First-principles data

compound & symmetry & method & result \\
\hline
Sr4GeSe5 & I4 & HSE06 & calculated smallest direct band-gap energy Eg,dir 3.26 eV; calculated band gap in the presence of spin-orbit coupling 2.97 eV \\
FeLiRbSe2 & I-4m2 & HSE06 & calculated smallest direct band-gap energy Eg,dir 2.83 eV \\
Li6Rb5B11O22 & C2 & HSE06 & calculated smallest direct band-gap energy Eg,dir 6.25 eV; calculated band gap in the presence of spin-orbit coupling 6.09 eV \\
Sc2Te5O13 & P-1 & HSE06 & calculated smallest direct band-gap energy Eg,dir 4.26 eV; calculated band gap in the presence of spin-orbit coupling 4.05 eV; calculated direct band gap with SOC 4.23 eV \\
TaK2Br2Cl4 & C2/m & r²SCAN+rVV10 & calculated smallest direct band-gap energy Eg,dir 0.54 eV; calculated band gap in the presence of spin-orbit coupling 0.36 eV \\
ZnEuCsSe3 & Cmcm & HSE06 & calculated smallest direct band-gap energy Eg,dir 0.78 eV \\
PuSeI & Pmmn & HSE06 & calculated smallest direct band-gap energy Eg,dir 2.11 eV \\
La3CI5 & P-1 & HSE06 & calculated smallest direct band-gap energy Eg,dir 0.66 eV; calculated band gap in the presence of spin-orbit coupling 0.54 eV; calculated direct band gap with SOC 0.66 eV \\